Calculated properties

Compound  Case  Method  Remark  Binding energy Eb of the hafnium 4f7/2 level with respect to the vacuum level of the surface without adsorbates (calibrated to one measured line) [eV]
fluorinated (1̄11) face of monoclinic-phase HfO₂ carrying 18.3 fluorine atoms per square nanometer  surface Hf atom (bonded to 3 O and 4 F, and to F of the adsorbate; 2.1 Å below the adsorbate-free surface's top heavy atom) beside intact adsorbed ClF3, θ = 0.76 nm⁻²  PBEsol ΔSCF on r2SCAN+rVV10 geometries  its lab check passed, but had no case like this; the surface is metastable, as it has a lower form; partly dissociated, with a bond stretched by over 18%; its calibration, in a metal, may not carry over; a bond of the surface opens; less sure for a transition metal in a compound  24.26